DFT results

When the reaction Mo(CO)6 → Mo(CO)5* + CO* on pristine (100) surface of TiC (1.21 nm² supercell) is calculated with r²SCAN+rVV10 (remark: the saddle may be that of another motion), the Mo–C separation at the saddle point for the bond that breaks is 2.87 angstrom, the lower bound on the saddle-point imaginary frequency is 107 cm-1 and the ΔZPE‡ relative to the separated reactants is 0.06 eV.